Formula, Symmetry, Case, Theory, Remark, Result
amorphous Ga-Zn mixed oxide with a molar Ga-to-Zn ratio of 2:1, -, "O atom (bonded to 2 Ga and 1 Zn at 1.81 to 2.04 Å), defect-free, melt-quenched sample 8", r2SCAN with semicore states, such values missed their lab check; a learned potential made the glass, ¹⁷O quadrupolar coupling constant C_Q 5.18 MHz
"(0001) face of alpha-phase Al2O3, hydroxylated to 5.1 terminally bound and 5.1 bridge-bonded OH per nm²", -, "reacted BCl3 (split into BCl2 (on O) and Cl (on Al)), at a coverage of 0.73/nm²", r2SCAN on r2SCAN+rVV10 geometries, other products may be lower, ΔVL on adsorption with respect to the adsorbate-free substrate 0.45 eV
reaction MoH2Cp2* → MoH2(Cp)* + (Cp)* on Mo(321) precovered with 1.8 (Cp) per nm², -, 1.67 nm² of surface per periodic cell, harmonic transition-state theory on rev-vdW-DF2, "this method missed its lab check on clean surfaces' barriers; an adsorbate's ring lies on the surface, and has nearly left its metal; an adsorbed state may be short-lived; it may split as it lands; the barrier may be far too high, as the path may not begin at the reactant's lowest pose; may be too fast, as any rise to the separated fragments isn't counted", log10 of the forward rate constant in s⁻¹ at 200 °C 6.2; log10 of the forward rate constant in s⁻¹ at 300 °C 7.3; log10 of the forward rate constant in s⁻¹ at 400 °C 8.1
rutile GeO2, P42/mnm, "Fe(Ge) defect, charge 0, spin 1, about D2h symmetry, nucleus: O with 1 Fe at 1.87 Å and 2 Ge at 1.87 to 1.91 Å, 1.87 Å from the atom with the most spin, mean of 4 alike", HSE06, -, Fermi contact hyperfine coupling a_iso of ¹⁷O -1.04 MHz; anisotropic part b of the ¹⁷O hyperfine interaction (A∥ = a_iso + 2b) -5.92 MHz; e²qQ/h for ¹⁷O 7.59 MHz; asymmetry parameter η 0.15; atomic spin population (Voronoi partitioning) 0.012 electrons; spin-up minus spin-down p occupation in the atom's PAW sphere 0.008 electrons
neutral Si–N hydrolysis of Si(NH2)3-NH2 (Si3N4 cluster model) in water, -, "in neat water with 2 additional explicit waters, associative route", ωB97M-V/SMD//B3LYP-D4, this method missed its lab check; the change with temperature is unreliable; ωB97M-V's Si-N barriers are far below those from measured etch rates, "Gibbs free energy barrier at 80 °C (largest rise from the reactants or any preceding minimum) 89.1 kJ/mol; log₁₀(k_TST/s⁻¹) per bond (pure H₂O, 80 °C) -0.3; Gibbs free energy barrier at 160 °C (largest rise from the reactants or any preceding minimum) 102.5 kJ/mol; log₁₀(k_TST/s⁻¹) per bond (pure H₂O, 160 °C) 0.6"
Ta(110) (clean surface), -, "ordered monolayer of the thiol C7H8S (R-SH → RS* + ½ H2, R = benzyl)", optB88-vdW on rev-vdW-DF2 geometries, "not checked against measurements; a small difference, which magnifies errors; at one density or more, a packing with broken molecules is lower, so the layer may not last", differential reaction energy per molecule from 4.35 to 5.21 molecules/nm² (negative = favorable) -1.8 eV
cluster of 4 niobium atoms on the otherwise adsorbate-free (110) face of rutile TiO2, -, "lowest-energy isomer identified, without surface reaction", PBEsol, the same calculation in r2SCAN+rVV10 missed its lab check; rests on an intact structure that is metastable against reacting with the surface; a cluster changed between flat and heaped in this method; depends on the slab's thickness, energy per metal atom referenced to the bulk phase of the metal 1.24 eV; splitting energy into 2-atom + 2-atom adsorbed clusters 2.02 eV
Ga2O3 in the amorphous phase, -, "O atom (neighbours Ga at 1.81 Å (which has 4 O), Ga at 1.92 Å (5 O), Ga at 2.09 Å (4 O); 2.53 Å from the defect) at an O vacancy with one H 3.0 Å away (charge -1; as H on metal; the missing O was bonded to 3 Ga; the metals nearest to the vacant site are Ga at 1.0 Å, Ga at 1.8 Å, Ga at 2.5 Å, Ga at 3.0 Å and Ga at 3.2 Å)", LAK ΔSCF on r2SCAN geometries, "not checked against measurements; a learned potential made the glass; metals trap two of the electrons; includes a lasting rearrangement of the glass; without the cell's charged background, about 0.2 eV higher per unit of positive charge", core-electron binding energy shift ΔCEBE of O 1s from the O mean in the defect-free film -1.17 eV
amorphous In-Ga mixed oxide with a molar In-to-Ga ratio of 1:2, -, "H atom (neighbours Ga at 1.54 Å (which has 3 O); nearest O at 2.56 and 2.58 Å) at interstitial H (charge -1; as H on metal; nearest metals Ga at 1.5 Å, Ga at 2.5 Å, Ga at 3.0 Å, Ga at 3.1 Å and Ga at 3.3 Å)", HSE06 on r2SCAN geometries, "such values missed their lab check, which had only other elements; a learned potential made the glass; usually not the lowest form at this charge", NQCC C_Q for ²H 0.083 MHz; electric field gradient asymmetry parameter 0.04
Co(0001) (clean surface), -, "ordered monolayer of the phosphonic acid C18H39O3P (R-PO(OH)2 → RPO3* + H2, R = octadecyl), packing density 3.81 molecules/nm², 1 per supercell", rev-vdW-DF2, not checked against measurements; uncertain by about 0.2 μB, change in the ferromagnetic slab's spin magnetic moment on monolayer formation 0.2 μB per molecule
O interstitial in the interfacial region of Al2O3 on As-terminated (001) In0.5Ga0.5As, -, "3.1 Å into the In0.5Ga0.5As from interface 1, the upper As-terminated (001) face of In0.5Ga0.5As against Al2O3, bonded to 1 As + 1 Ga at charge 0, bonded to 1 Al + 1 Ga at charge -2, Fermi level at the VBM of In0.5Ga0.5As, against O2 molecules", HSE06, one site in one model; not converged with the cell's size; its depth differs with its charge; not checked against measurements, "formation energy, charge state -1 -0.58 eV"
Al(CH3)2Cl on Al/Rh-terminated RhAl(110) in the presence of preadsorbed PF3 (3.0 × 10¹⁴ cm⁻²), -, 1.01 nm² of surface per periodic cell, rev-vdW-DF2, this method missed its lab check on clean surfaces, energy of adsorption (negative = exothermic) -1.40 eV; ΔE_ads relative to the clean surface (positive = weaker adsorption) 0.22 eV
single interstitial Zn atom in a-ZrB2, -, "relaxed from the largest voids, site-averaged", PBEsol on r2SCAN geometries, not checked against measurements; a learned potential made the glass, solution energy relative to bulk Zn 0.42 eV
MgZn3Se4, P-43m, "B(Mg) defect, ordered structure, atoms exchanged with the bulk elements", HSE06, not checked against measurements, "formation energy ΔEf with the Fermi level at the center of the bandgap 3.39 eV; ground-state defect charge for EF − EV = Eg/2 1 e; E_f(q = +1, EF = E_VBM) 2.07 eV"
Hf2Si2O5N2 glass, -, "reaction Hf-O + H2 → Hf-H + H-O of one molecule with one Hf-O bond, lowest value found among bonds of this type", r2SCAN+rVV10, this method missed its lab check on reaction energies; a learned potential made the glass; the search is unsure in glasses with a metal, "reaction energy ΔE referenced to the isolated molecule and the bare glass, negative if favorable -0.28 eV"
adsorbate-free Cu (111) facet, -, "Cl atom (in Cl3Mo; bonded to Mo, and to 2 Cu of the surface) of the adsorbed product of the step MoCl4* → MoCl3* + Cl* (earlier: MoCl5 dissociates at its bond to Cl), at a coverage of 1.14/nm²", PBEsol ΔSCF on r2SCAN+rVV10 geometries, "its lab check passed, but had no case like this; the product may have lower forms", "EB(Cl 2p3/2) (EF = 0, calibrated to one experimental line) 198.61 eV"
gas-phase abstraction reaction Rh(C5H4C2H5)(CO)2 + NH2 → Rh(cyclo[C(CH2CH2)CHCHCHCH])(CO)2 + NH3, -, -, PBE0-D3(BJ)//ωB97X-D3(BJ), the same calculation in ωB97M-V missed its lab check on transition metals' reaction enthalpies, enthalpy of reaction at 298 K -25.8 kJ/mol
m-ZrO2, -, "Sc(Zr)-C(O) complex, charge 0, spin 1/2, on the O site with 3 Zr at a mean 2.09 Å, about C1 symmetry, nucleus: O with 3 Zr at 2.01 to 2.11 Å, 2.82 Å from the atom with the most spin", DD-PBE0 on HSE06 geometries, this charge is never the stable one, Fermi contact hyperfine coupling a_iso of ¹⁷O -6.74 MHz; anisotropic part b of the ¹⁷O hyperfine interaction (A∥ = a_iso + 2b) -2.40 MHz; e²qQ/h for ¹⁷O 0.88 MHz; atomic spin population (Voronoi partitioning) 0.014 electrons
HfZrO4, Pc, "O(i)-W(Hf) complex, polar orthorhombic phase, Hf and Zr in alternate (001) planes, charge +1, spin 1/2, about C1 symmetry, nucleus: W with 7 O at 1.91 to 2.10 Å, part of the defect, 1.95 Å from the atom with the most spin", HSE06, transition-metal guests' couplings missed their lab check; this charge is never the stable one; the isotropic part lacks core polarization; in a test radical the isotropic part was over 25% off the all-electron value, b(¹⁸³W) (hyperfine tensor with A∥ = a + 2b) 1.06 MHz
"diamond(100)-(2×1), with one H on each dimer atom, after adsorbing 3.0 HCl per nm²", -, 1.01 nm² cell, r2SCAN+rVV10, "a rebuilt layer, which a real surface needn't reach", "avg. Bader partial charge, added Cl on 1 H -0.36 e; mean Cl-H bond length for added Cl bonded to 1 H 1.303 Å"
bare Re(0001), -, "ordered monolayer of the amine C8H19N (R-NH2 → RNH2*, R = octyl), 4.36 molecules per nm², 2 per cell", rev-vdW-DF2, -, "number of gauche defects in the tails 0 per cell; average number of bonds between adsorbate and surface, Nb 1 per molecule; mean molecule–substrate nitrogen–rhenium bond distance 2.33 Å"
"Si(001)-2×1 with the top layer replaced by Ge, H-covered elsewhere", -, "band of the symmetric Si-H stretch of SiH2 bonded to two Ge (one mode per cell) at the reacting site before the step SiH2* → Si* + H2(g) (bridging the two atoms of one dimer (Ge and Ge)), cell covering 2.4 square nanometres", r2SCAN+rVV10, -, average length of the bonds undergoing the stretching vibration 1.483 Å; Cartesian interatomic force constant along the bond 17.1 eV/Å²
a-In-Mg-O (In:Mg = 5:1) containing an H_i defect, -, "no. of sampled sites that can trap electrons: 17, Fermi level position: CBM", HSE06 (relaxed in HSE06), a learned potential made the glass; not checked against measurements, fraction of sites with stable charge state +1 100 %
Re migration along the hcp Ru (11-21)[1-100] symmetric tilt GB, -, -, RPBE, the same calculation in r2SCAN missed its lab check, segregation energy relative to the most stable site in bulk Ru (negative = favourable) -0.04 eV
polar orthorhombic (Pca21) Hf0.5Zr0.5O2 with Mg on 6.25% of the cation sites and W on 6.25% of the cation sites, -, "stress-free, one quasi-random Hf14Zr14Mg2W2O64 cell, single domain, axis 1 the long one and 3 along the polarization as counted from fluorite", r2SCAN, not checked against measurements, C11 307 GPa; C22 375 GPa; C33 373 GPa; C23 119 GPa; C13 82 GPa; C12 116 GPa
isolated Au adatom at the B-type step (triangular microfacet) on Rh(111), -, -, transition-state theory on PBEsol, "the same calculation in r2SCAN+rVV10 missed its lab check on barriers; only a scale, as the barrier is under 3 kT", terrace diffusion hop rate per path at 400 °C 9.6e+10 s⁻¹
amorphous In-Zn oxide (In:Zn = 1:2), -, "In atom (neighbours O at 2.08, 2.12, 2.14 and 2.18 Å; H at 1.87 Å; nearest metal In at 3.10 Å; 1.87 Å from the defect) at an O vacancy holding two H (charge +2; as one H on metal and a hydroxyl; the missing O was bonded to 2 In and 2 Zn; nearest metals In at 2.1 Å, Zn at 2.1 Å, Zn at 2.4 Å, In at 2.8 Å and Zn at 3.0 Å)", LAK on r2SCAN geometries, "such values missed their lab check, which had only other elements; a learned potential made the glass", ¹¹⁵In quadrupolar coupling constant C_Q 259 MHz; electric field gradient asymmetry parameter 0.23
gas-phase dissociation Mo(acac)3 → Mo(acac)2 + acac, -, acac: acetylacetonato, B2GP-PLYP-D3(BJ)//ωB97X-D3(BJ), not checked against measurements, bond dissociation energy at 0 K 4.24 eV
ZrC, Fm-3m, "tensile axis ∥ [111], all other σij = 0", r2SCAN, past the first instability in r2SCAN, true stress at 17.5% tensile strain 59.9 GPa; true stress at 20% tensile strain 65.2 GPa; true stress at 22.5% tensile strain 69.7 GPa; true stress at 25% tensile strain 73.3 GPa; true stress at 27.5% tensile strain 76.2 GPa; true stress at 30% tensile strain 78.2 GPa
amorphous InGaZnO4 capped with amorphous SiO2 (model no. 2), -, Si atom (bonded to 3 O at 1.61 to 1.62 Å and 1 N at 1.69 Å; bonded to the added N; 5.2 Å into the amorphous SiO2 from the other interface) at an O vacancy with added NH (charge 0; 6.3 Å into the amorphous SiO2 from the interface) in a stack, PBEsol ΔSCF on HSE06 geometries, atoms' shifts narrowly missed their lab check; one small model of the interface; the frozen core made Si's shifts 12% too large in test molecules, "Si 2p BE shift (reference: mean peak position inside the amorphous SiO2, defect absent) -0.39 eV; initial-state contribution to the Si 2p core-level shift relative to the mean line position inside defect-free amorphous SiO2 -0.30 eV; final-state shift ΔEFS(Si 2p) vs. the mean line inside a-SiO2 without the defect -0.09 eV"
amorphous Al2O3 on amorphous InGaZnO4, -, "O atom (bonded to 1 Ga at 1.91 Å, 1 Sn at 2.03 Å and 1 In at 2.14 Å; bonded to the added Sn; 1.5 Å into the amorphous InGaZnO4 from the interface) at Sn on Ga's site with added F (charge 0; 2.8 Å into the amorphous InGaZnO4 from the interface) in a stack", HSE06 ΔSCF, atoms' shifts narrowly missed their lab check; one small model of the interface; includes a wider rearrangement of the stack, ΔEB(O 1s) relative to the same atom in the defect-free system 0.40 eV
OCCH2CO(ads) → CH2CO(ads) + CO(ads) on Ir(100), -, -, harmonic transition-state theory on RPBE//rev-vdW-DF2, -, "log10 of the forward rate constant in s⁻¹ at 200 °C 10.4; log10 of the forward rate constant in s⁻¹ at 300 °C 11.1; log10 of the forward rate constant in s⁻¹ at 400 °C 11.6; lg(k_rev/s⁻¹) at 300 °C, site-normalised, unit coverages -0.8"